DFT (PBE) gives Sr2HfZrS6 in I4/m (remark: doubtful: it includes the strain energy of another functional's geometry) a heat of formation of -1.8 eV per atom.
SevenNet-0 (machine-learned potential) gives BaCaPb2Ti4O12 in Amm2 a heat of formation of -2.8 eV per atom.
DFT (LDA) predicts that thortveitite (scandium disilicate) has a heat of formation of -3.5 eV per atom.
WC predicts that Mg2Sn3Ge3O8 in Pm has a heat of formation of -1.5 eV per atom.
PET-OMAD-S (machine-learned potential) predicts that Al5GaSb2As4 in P3m1 has a heat of formation of -0.3 eV per atom.
MS2 predicts that BaPbGe2 in C2/m (remark: doubtful: it includes the strain energy of another functional's geometry) has a heat of formation of -0.3 eV per atom.
MACE-MPA-0 (machine-learned potential) predicts that Li2AlGaO4 in C222_1 has a heat of formation of -2.5 eV per atom.
MACE-MPA-0 (machine-learned potential) gives In2GaB3N6 in P-6 (remark: doubtful: it includes the strain energy of another functional's geometry) a heat of formation of -0.2 eV per atom.
SevenNet-l3i5+D3(BJ) (machine-learned potential) gives BaSrSn2O4 in P2_1 a heat of formation of -2.1 eV per atom.
PET-OMat-S+D3(BJ) (machine-learned potential) predicts that BiInTe3 in C2/m has a heat of formation of -0.2 eV per atom.
DFT (PBEsol) gives Cs8N2BrCl in F-43m a heat of formation of -0.2 eV per atom.
PET-OMat-S (machine-learned potential) gives HfTiNbN3 in I4mm a heat of formation of -1.5 eV per atom.